Calculated properties

A neutral Zn atom on In's site in clean InSb (110) facet (A = 1.80 nm² per surface cell) was studied in r²SCAN+rVV10, where its q_Bader(Zn), first atomic layer equals 0.30 e, its Bader charge of Zn in the second atomic layer equals 0.32 e, its third-layer Zn Bader charge equals 0.34 e, its q_Bader(Zn), fourth atomic layer equals 0.36 e and its q(Zn) from Bader partitioning, layer 6 equals 0.36 e.